Relaxed structures from a DFT study of atomic W adsorbed on Si-terminated tetragonal WSi2(112) precovered with 4.8 I per nm²

They can include metastable forms and reference structures, such as a clean host or a free molecule. Learned potentials proposed many of the starting structures, and made any amorphous part.

A slab (I6Si60W25), relaxed in rev-vdW-DF2 with the first 48 atoms held:
91
Lattice="12.8777 0 0 -3.2607 9.6582 0 0 0 25" pbc="T T F"
Si 3.079 3.092 6
Si 9.518 3.092 6
Si -0.154 6.311 6
Si 6.285 6.311 6
Si 3.051 9.531 6
Si 9.49 9.531 6
Si 5.51 2.3 6.67
Si 11.949 2.3 6.67
Si 2.276 5.519 6.67
Si 8.715 5.519 6.67
Si -0.957 8.739 6.67
Si 5.482 8.739 6.67
W 1.479 1.485 7.322
W 7.918 1.485 7.322
W 4.685 4.705 7.322
W 11.124 4.705 7.322
W 1.451 7.924 7.322
W 7.89 7.924 7.322
Si 3.887 0.671 7.973
Si 10.326 0.671 7.973
Si 0.654 3.89 7.973
Si 7.093 3.89 7.973
Si 3.86 7.109 7.973
Si 10.299 7.109 7.973
Si 3.085 3.098 8.643
Si 9.524 3.098 8.643
Si -0.148 6.317 8.643
Si 6.29 6.317 8.643
Si 3.057 9.537 8.643
Si 9.496 9.537 8.643
W 5.493 2.283 9.294
W 11.932 2.283 9.294
W 2.26 5.503 9.294
W 8.699 5.503 9.294
W -0.973 8.722 9.294
W 5.465 8.722 9.294
Si 1.462 1.468 9.946
Si 7.901 1.468 9.946
Si 4.668 4.688 9.946
Si 11.107 4.688 9.946
Si 1.435 7.907 9.946
Si 7.874 7.907 9.946
Si 3.893 0.676 10.616
Si 10.332 0.676 10.616
Si 0.66 3.896 10.616
Si 7.099 3.896 10.616
Si 3.866 7.115 10.616
Si 10.304 7.115 10.616
W 9.488 9.527 11.236
W 3.071 3.086 11.298
W 9.528 3.104 11.271
W -0.153 6.325 11.268
W 6.283 6.313 11.261
W 3.061 9.531 11.257
Si 5.507 2.286 11.884
Si 11.943 2.297 11.879
Si 2.261 5.519 11.889
Si 8.709 5.524 11.877
Si -0.957 8.736 11.88
Si 5.486 8.738 11.875
Si 1.461 1.462 12.584
Si 7.881 1.453 12.831
Si 4.669 4.691 12.752
Si 11.098 4.682 12.797
Si 1.432 7.9 12.805
Si 7.863 7.9 12.771
W 7.1 3.918 13.143
W 3.885 7.128 13.142
W 3.925 0.689 13.165
W 10.344 0.692 13.155
W 0.671 3.915 13.165
W 10.317 7.13 13.153
Si 9.456 3.061 13.877
Si -0.185 6.255 13.882
Si 6.256 6.283 13.879
Si 3.02 9.494 13.886
Si 9.454 9.49 13.902
Si 3.014 3.03 13.995
Si 12.028 2.265 14.433
Si -0.974 8.811 14.429
Si 5.514 2.427 14.489
Si 2.432 5.513 14.491
Si 8.746 5.59 14.484
Si 5.552 8.764 14.487
W 1.417 1.411 15.096
I 5.575 2.421 16.987
I 2.351 5.627 16.991
I 8.822 5.593 16.983
I 5.596 8.819 16.981
I -0.464 2.312 17.061
I -0.937 9.198 17.064

A slab (I6Si60W25), relaxed in rev-vdW-DF2 with the first 48 atoms held:
91
Lattice="12.8777 0 0 -3.2607 9.6582 0 0 0 25" pbc="T T F"
Si 3.079 3.092 6
Si 9.518 3.092 6
Si -0.154 6.311 6
Si 6.285 6.311 6
Si 3.051 9.531 6
Si 9.49 9.531 6
Si 5.51 2.3 6.67
Si 11.949 2.3 6.67
Si 2.276 5.519 6.67
Si 8.715 5.519 6.67
Si -0.957 8.739 6.67
Si 5.482 8.739 6.67
W 1.479 1.485 7.322
W 7.918 1.485 7.322
W 4.685 4.705 7.322
W 11.124 4.705 7.322
W 1.451 7.924 7.322
W 7.89 7.924 7.322
Si 3.887 0.671 7.973
Si 10.326 0.671 7.973
Si 0.654 3.89 7.973
Si 7.093 3.89 7.973
Si 3.86 7.109 7.973
Si 10.299 7.109 7.973
Si 3.085 3.098 8.643
Si 9.524 3.098 8.643
Si -0.148 6.317 8.643
Si 6.29 6.317 8.643
Si 3.057 9.537 8.643
Si 9.496 9.537 8.643
W 5.493 2.283 9.294
W 11.932 2.283 9.294
W 2.26 5.503 9.294
W 8.699 5.503 9.294
W -0.973 8.722 9.294
W 5.465 8.722 9.294
Si 1.462 1.468 9.946
Si 7.901 1.468 9.946
Si 4.668 4.688 9.946
Si 11.107 4.688 9.946
Si 1.435 7.907 9.946
Si 7.874 7.907 9.946
Si 3.893 0.676 10.616
Si 10.332 0.676 10.616
Si 0.66 3.896 10.616
Si 7.099 3.896 10.616
Si 3.866 7.115 10.616
Si 10.304 7.115 10.616
W 9.488 9.53 11.25
W 3.066 3.084 11.268
W 9.525 3.1 11.273
W -0.152 6.324 11.261
W 6.284 6.309 11.263
W 3.062 9.536 11.26
Si 5.51 2.286 11.888
Si 11.946 2.299 11.888
Si 2.267 5.519 11.877
Si 8.704 5.515 11.883
Si -0.962 8.735 11.877
Si 5.491 8.742 11.876
Si 1.467 1.46 12.593
Si 7.886 1.456 12.827
Si 4.658 4.702 12.754
Si 11.095 4.675 12.807
Si 1.428 7.903 12.789
Si 7.864 7.908 12.777
W 3.882 7.134 13.136
W 10.313 7.127 13.149
W 3.923 0.694 13.157
W 10.352 0.695 13.163
W 0.674 3.92 13.16
W 7.099 3.921 13.176
Si 2.997 3.086 13.918
Si 9.457 3.051 13.884
Si -0.195 6.266 13.867
Si 6.247 6.3 13.88
Si 3.011 9.505 13.892
Si 9.477 9.484 13.934
Si -0.977 8.779 14.433
Si 12.101 2.22 14.469
Si 5.351 2.549 14.451
Si 8.721 5.617 14.495
Si 2.288 5.662 14.479
Si 5.523 8.787 14.481
W 1.551 1.417 15.12
I 3.997 2.338 16.833
I 8.674 5.478 16.996
I 2.126 5.937 16.961
I -1.355 8.833 17.017
I 5.549 8.904 16.978
I -0.395 2.426 17.052

A slab (I6Si60W25), relaxed in rev-vdW-DF2 with the first 48 atoms held:
91
Lattice="12.8777 0 0 -3.2607 9.6582 0 0 0 25" pbc="T T F"
Si 3.079 3.092 6
Si 9.518 3.092 6
Si -0.154 6.311 6
Si 6.285 6.311 6
Si 3.051 9.531 6
Si 9.49 9.531 6
Si 5.51 2.3 6.67
Si 11.949 2.3 6.67
Si 2.276 5.519 6.67
Si 8.715 5.519 6.67
Si -0.957 8.739 6.67
Si 5.482 8.739 6.67
W 1.479 1.485 7.322
W 7.918 1.485 7.322
W 4.685 4.705 7.322
W 11.124 4.705 7.322
W 1.451 7.924 7.322
W 7.89 7.924 7.322
Si 3.887 0.671 7.973
Si 10.326 0.671 7.973
Si 0.654 3.89 7.973
Si 7.093 3.89 7.973
Si 3.86 7.109 7.973
Si 10.299 7.109 7.973
Si 3.085 3.098 8.643
Si 9.524 3.098 8.643
Si -0.148 6.317 8.643
Si 6.29 6.317 8.643
Si 3.057 9.537 8.643
Si 9.496 9.537 8.643
W 5.493 2.283 9.294
W 11.932 2.283 9.294
W 2.26 5.503 9.294
W 8.699 5.503 9.294
W -0.973 8.722 9.294
W 5.465 8.722 9.294
Si 1.462 1.468 9.946
Si 7.901 1.468 9.946
Si 4.668 4.688 9.946
Si 11.107 4.688 9.946
Si 1.435 7.907 9.946
Si 7.874 7.907 9.946
Si 3.893 0.676 10.616
Si 10.332 0.676 10.616
Si 0.66 3.896 10.616
Si 7.099 3.896 10.616
Si 3.866 7.115 10.616
Si 10.304 7.115 10.616
W 3.05 9.528 11.249
W 3.09 3.106 11.267
W 9.508 3.079 11.265
W -0.16 6.313 11.262
W 6.286 6.328 11.277
W 9.499 9.525 11.256
Si 5.501 2.297 11.878
Si 11.945 2.293 11.875
Si 2.275 5.527 11.877
Si 8.699 5.525 11.893
Si -0.961 8.728 11.881
Si 5.485 8.738 11.892
Si 7.894 1.47 12.591
Si 1.45 1.448 12.805
Si 4.656 4.681 12.803
Si 11.117 4.677 12.757
Si 1.434 7.9 12.76
Si 7.868 7.905 12.805
W 0.672 3.917 13.137
W 3.901 0.686 13.152
W 10.365 0.691 13.162
W 7.12 3.915 13.157
W 3.878 7.137 13.162
W 10.329 7.128 13.176
Si 9.51 3.011 13.911
Si 3.023 3.055 13.874
Si 6.246 6.249 13.896
Si -0.166 6.267 13.877
Si 3.005 9.513 13.935
Si 9.472 9.479 13.876
Si 5.548 2.268 14.433
Si -0.752 2.268 14.478
Si 8.991 5.354 14.45
Si 2.321 5.587 14.488
Si -0.796 8.693 14.502
Si 5.403 8.886 14.467
W 7.852 1.553 15.118
I 8.752 3.989 16.833
I 5.597 1.903 17.014
I -0.51 2.182 16.96
I 2.427 5.557 16.985
I -0.871 8.557 16.997
I 5.61 9.275 17.056

A slab (I6Si60W24), relaxed in rev-vdW-DF2 with the first 48 atoms held:
90
Lattice="12.8777 0 0 -3.2607 9.6582 0 0 0 25" pbc="T T F"
Si 3.079 3.092 6
Si 9.518 3.092 6
Si -0.154 6.311 6
Si 6.285 6.311 6
Si 3.051 9.531 6
Si 9.49 9.531 6
Si 5.51 2.3 6.67
Si 11.949 2.3 6.67
Si 2.276 5.519 6.67
Si 8.715 5.519 6.67
Si -0.957 8.739 6.67
Si 5.482 8.739 6.67
W 1.479 1.485 7.322
W 7.918 1.485 7.322
W 4.685 4.705 7.322
W 11.124 4.705 7.322
W 1.451 7.924 7.322
W 7.89 7.924 7.322
Si 3.887 0.671 7.973
Si 10.326 0.671 7.973
Si 0.654 3.89 7.973
Si 7.093 3.89 7.973
Si 3.86 7.109 7.973
Si 10.299 7.109 7.973
Si 3.085 3.098 8.643
Si 9.524 3.098 8.643
Si -0.148 6.317 8.643
Si 6.29 6.317 8.643
Si 3.057 9.537 8.643
Si 9.496 9.537 8.643
W 5.493 2.283 9.294
W 11.932 2.283 9.294
W 2.26 5.503 9.294
W 8.699 5.503 9.294
W -0.973 8.722 9.294
W 5.465 8.722 9.294
Si 1.462 1.468 9.946
Si 7.901 1.468 9.946
Si 4.668 4.688 9.946
Si 11.107 4.688 9.946
Si 1.435 7.907 9.946
Si 7.874 7.907 9.946
Si 3.893 0.676 10.616
Si 10.332 0.676 10.616
Si 0.66 3.896 10.616
Si 7.099 3.896 10.616
Si 3.866 7.115 10.616
Si 10.304 7.115 10.616
W 3.083 3.097 11.257
W 9.522 3.097 11.257
W -0.15 6.317 11.257
W 6.288 6.316 11.257
W 3.055 9.536 11.257
W 9.494 9.536 11.257
Si 5.509 2.302 11.879
Si 11.948 2.301 11.88
Si 2.276 5.521 11.879
Si 8.714 5.521 11.88
Si -0.958 8.741 11.879
Si 5.481 8.74 11.88
Si 1.454 1.462 12.795
Si 7.894 1.463 12.794
Si 4.66 4.682 12.795
Si 11.1 4.682 12.794
Si 1.428 7.902 12.793
Si 7.866 7.901 12.794
W 3.908 0.693 13.145
W 10.347 0.693 13.145
W 0.675 3.912 13.145
W 7.113 3.913 13.145
W 3.881 7.132 13.145
W 10.319 7.132 13.145
Si 3.045 3.059 13.875
Si 9.484 3.059 13.875
Si -0.188 6.278 13.875
Si 6.251 6.278 13.875
Si 3.018 9.498 13.875
Si 9.457 9.497 13.875
Si 5.559 2.347 14.491
Si 11.998 2.346 14.491
Si 2.326 5.567 14.491
Si 8.767 5.564 14.492
Si -0.905 8.784 14.491
Si 5.533 8.784 14.492
I 5.563 2.351 16.978
I 12.001 2.351 16.978
I 2.328 5.572 16.978
I 8.769 5.569 16.979
I -0.903 8.789 16.978
I 5.534 8.79 16.978
